First-principles data

## silver(I) selenate(001) surface [Fddd], 15.7 Å film
HSE06 results
electron affinity: 4.86 eV

## MnFePd2Ni4 [Pm]
MACE-MPA-0 (machine-learned potential) results
formation energy: -0.10 eV/atom

## Cs2ZnSnTe4 [I-42m]
r2SCAN results
hole mass (harmonic mean over directions): 0.569 m_e

## Sr2TaNbO6 [P4/mmm], neutral Nb-on-Sr antisite, 40-atom cell
TM results
density of states within about 0.4 eV of the Fermi level: 0.236 states/eV per atom

## Sr3IrN3(0001) surface [P63/m], 13.1 Å film
SG4 results
remark: doubtful: it includes the strain energy of another functional's geometry
surface energy: 0.67 J/m2

## TiCuAl [P-6m2], neutral aluminum antisite on the copper site, 36-atom cell
SOGGA11 results
density of states within about 0.4 eV of the Fermi level: 0.722 states/eV per atom

## ordered Ga0.25Al0.75Sb [Cc], substitutional zinc impurity at the aluminum site (site 1 of 3), 1 in 12
PBEsol results
substitution energy: 0.54 eV

## Sc2TiO5 [Cmc21], substitutional manganese impurity at the scandium site (site 1 of 2), 1 in 12
PBEsol results
substitution energy: 5.33 eV

## MgCd4Se5 [Cm], (010) surface, 4.3 Å film
PBEsol results
electron affinity: 3.77 eV

## K2PbMoWO8 [R3m]
PBEsol results
volume: 16.7 Å³/atom

## SrAu4CuGa2 [R-3m], (10-10) surface, 6.3 Å film
BEEF-vdW results
remark: doubtful: it includes the strain energy of another functional's geometry
surface energy: 0.75 J/m2

## Hf2Ge [I4/mcm], substitutional chromium impurity at the hafnium site, 1 in 16
r²SCAN+rVV10 results
density of states within about 0.4 eV of the Fermi level: 0.432 states/eV per atom
spin polarisation near the Fermi level: 13.32 %
net spin moment of the cell: 1.44 μB
largest spin moment on one atom: 3.190 μB

## Cu3Au-type PdCu3, substitutional chromium impurity at the copper site, 1 in 24
r2SCAN results
remark: doubtful
substitution energy: 0.39 eV

## TaHf2S4Te2 [Cm]
HSE06+D3(BJ) results
density of states within about 0.4 eV of the Fermi level: 0.395 states/eV per atom

## Ca6Zn5Sn [Immm]
PET-OMat-S (machine-learned potential) results
shear modulus (Hill average): 21.93 GPa
Young's modulus (Hill average): 53.44 GPa
Poisson's ratio (Hill average): 0.219
longitudinal speed of sound in a polycrystal: 4.058 km/s
transverse speed of sound in a polycrystal: 2.435 km/s
elastic Debye temperature: 271.9 K

## ordered Zr3In0.75Ga0.25 [P4/mmm]
HISS results
density of states within about 0.4 eV of the Fermi level: 0.706 states/eV per atom

## RuIrO4 [I41md]
MACE-MPA-0 (machine-learned potential) results
bulk modulus: 248 GPa

## PdAu6Sn [P-6m2], neutral Pd-on-Au antisite (site 2 of 2), 24-atom cell, from the pure elements
HSE06 results
remark: doubtful: it includes the strain energy of another functional's geometry
formation energy: -0.56 eV

## NbCu2(101) surface [I4/mmm], 10.5 Å film
BEEF-vdW results
density of states within about 0.2 eV of the Fermi level: 0.678 states/eV per atom

## CrB-type NdPt(100) surface, 5.8 Å film
PBEsol results
surface energy: 1.32 J/m2

## Pd7In [I4/mmm]
r²SCAN-L results
density of states within about 0.2 eV of the Fermi level: 1.242 states/eV per atom

## Nb5Se4 [I4/m], substitutional ruthenium impurity at the niobium site (7-fold site), 1 in 15
PBEsol results
substitution energy: 1.54 eV

## Hf3TaSe8 [P-3m1], neutral oxygen interstitial, 36-atom cell
r2SCAN results
density of states within about 0.4 eV of the Fermi level: 0.215 states/eV per atom

## InGa4NAs4 [R3m], (11-20) surface, 7.8 Å film
HISS results
electron affinity: 3.93 eV